Computed values

r2SCAN gives Zn2EuBa2 (Cmcm, No. 63) a shear modulus of 10 GPa and a Young's modulus of 24 GPa.